formula	symmetry	system	theory	result
Y2CuAgSn	Amm2, No. 38	-	PET-OMAD-S (machine-learned potential)	wavenumber of the lowest-lying optical phonon at the Brillouin zone centre (negative if imaginary) 90.95 cm^-1
LiZrRhPb	F-43m, No. 216	-	PET-OMAD-S+D3(BJ) (machine-learned potential)	wavenumber of the lowest-lying optical phonon at the Brillouin zone centre (negative if imaginary) 157.8 cm^-1
Ti3Pt2Ga	P4/mmm, No. 123	-	DFT (PBEsol)	wavenumber of the lowest-lying optical phonon at the Brillouin zone centre (negative if imaginary) 68.86 cm^-1
SnTiSiGeO7	P1, No. 1	at the lattice parameters of SnHfSiGeO7	DFT (r2SCAN)	wavenumber of the lowest-lying optical phonon at the Brillouin zone centre (negative if imaginary) 78.72 cm^-1
2H-NbS2	P6_3/mmc, No. 194	+1.2% equibiaxial strain in (0001)	BEEF-vdW	wavenumber of the lowest-lying optical phonon at the Brillouin zone centre (negative if imaginary) 20.09 cm^-1
ZnNbF6	P312	-	DFT (r2SCAN)	wavenumber of the lowest-lying optical phonon at the Brillouin zone centre (negative if imaginary) 95.60 cm^-1
GaAl3PAs3	Amm2, No. 38	-3% equibiaxial strain in (001)	DFT (PBEsol)	wavenumber of the lowest-lying optical phonon at the Brillouin zone centre (negative if imaginary) 59.97 cm^-1; lattice thermal conductivity (κxx + κyy + κzz)/3 at 300 K 35.43 W/m·K; lattice thermal conductivity (κxx + κyy + κzz)/3 at 300 K with one isotope per element 35.83 W/m·K
InGa5PAs5	P3m1, No. 156	-	DFT (PBEsol)	wavenumber of the lowest-lying optical phonon at the Brillouin zone centre (negative if imaginary) 33.53 cm^-1; lattice thermal conductivity (κxx + κyy + κzz)/3 at 300 K 14.81 W/m·K; phonon thermal conductivity perpendicular to the c-axis at 300 K 17.26 W/m·K; lattice thermal conductivity (κxx + κyy + κzz)/3 at 300 K with one isotope per element 14.99 W/m·K
Au2In3Ag	R3m, No. 160	-	DFT (PBEsol)	wavenumber of the lowest-lying optical phonon at the Brillouin zone centre (negative if imaginary) 30.92 cm^-1; phonon resistivity ρph perpendicular to c at T = 300 K 7.541 μΩ-cm; ρph(300 K) along c 9.764 μΩ-cm; EPC constant λ 0.369; electron mean free path at 300 K 15.03 nm
Mg2SO	Cmmm, No. 65	[010], [100] shear strain component = +5.4%	r2SCAN+D3(BJ)-ATM	wavenumber of the lowest-lying optical phonon at the Brillouin zone centre (negative if imaginary) 62.09 cm^-1; relative permittivity εr (electronic contribution, averaged over directions) 3.434; n∞ (orientational average) 1.853
SbAuNiSn	P3m1	-	MACE-MPA-0 (machine-learned potential)	wavenumber of the lowest-lying optical phonon at the Brillouin zone centre (negative if imaginary) 71.41 cm^-1
ZrLiAg	P4/nmm	-	hybrid DFT (HSE06)	wavenumber of the lowest-lying optical phonon at the Brillouin zone centre (negative if imaginary) 51.07 cm^-1